- Hg2MnZnS2Se2 (P1), +3% biaxial strain in the (001) plane: PBEsol net spin moment 0.00 Bohr magnetons per atom
- IrPd3In4 (P4/mmm): PBEsol ΔHf -0.40 eV per atom
- In6P3AsSb2 (P3m1), -1% uniaxial strain along [1-100]: PET-OMat-S (machine-learned potential) wavenumber of the lowest-lying optical phonon at the Brillouin zone centre (negative if imaginary) 24.22 cm^-1
- Ba3HfZrSnO9 (P3m1): r²SCAN V/N 14.5 Å^3/atom
- LiNi2Au9 (P-3m1): HSE06 (remark: without LO-TO splitting) highest optical phonon frequency at Γ 298 cm^-1
- ZnPSeS2 (C2/m): HSE06+D3 calculated Eg^dir 3.197 eV
- Nb2S (P4/nmm): HSE06+D3(BJ) wavenumber of the lowest-lying optical phonon at the Brillouin zone centre (negative if imaginary) 75.09 cm^-1
- V2MgO6 (C2/m), -1.6% biaxial strain in the (001) plane: PET-MAD-S 1.6+D3(BJ) (machine-learned potential) strain energy 1.570 meV atom⁻¹, half-trace of the in-plane stress tensor (compression negative) -1.153 GPa
- Cu3Rb2KAs2 (R-3m): r²SCAN V/N 26.6 Å^3/atom
- CsO3Br (R3m): PBEsol V/N 19.6 Å^3/atom
- ZrO2 (P4_2/nmc): r²SCAN lattice thermal conductivity at 300 K, averaged over x, y and z 5.414 W/mK, κ_lat ⊥ c at 300 K 5.981 W/mK, lattice thermal conductivity κL along c at 300 K 4.278 W/mK, mean κ_lat of the monoisotopic crystal at T = 300 K 5.432 W/mK [expt.: thermal conductivity 2.3 W/(m K) (TZP ceramic), thermal conductivity 3 W/(m K) (tetragonal (Y-TZP), ceramic, yttria-stabilised), thermal conductivity 2.5 W/(m K) (tetragonal, ceramic, 293 K, Y2O3-stabilised (Y-TZP))]
- Ga4InP4Sb (R3m): PBEsol V/N 22.6 Å^3/atom
- Zn2AgAu2Ca (P-3m1), -3% biaxial strain in the (0001) plane, other dimensions held: r²SCAN+SOC near-Fermi-level density of states (DOS, window half-width ≈ 0.2 eV) 0.329 states/eV per atom, strain energy 28.28 meV atom⁻¹, half-trace of the in-plane stress tensor (compression negative) -8.597 GPa
- Mg2LuAg (F-43m): HSE06 C44 41.50 GPa, νH 0.296, longitudinal sound speed in the polycrystalline material 3.687 km s⁻¹, polycrystalline shear wave velocity 1.985 km s⁻¹, Debye temperature from elastic wave velocities 236.0 K
- MgHg2Se2Te (I-4m2): r²SCAN a-axis length 4.438 angstrom, cell length c 18.43 angstrom, mass density 6.505 g/cc, ⟨dNN⟩ 2.665 angstrom, avg. distance from Mg to its 4 NNs 2.593 angstrom
- PdBaGe3 (I4mm): PBEsol near-Fermi-level density of states (DOS, window half-width ≈ 0.2 eV) 0.357 states/eV per atom, intraband plasma frequency ωp (isotropic average) 4.873 eV, intraband plasma energy for polarisation parallel to the basal plane 5.273 eV, intraband plasma frequency ωp (E ∥ c) 3.953 eV, product of resistivity and electron mean free path, averaged over directions 16.72 10⁻¹⁶ Ω m², in-plane ρ0 × λ (⊥ c) 14.94 10⁻¹⁶ Ω m²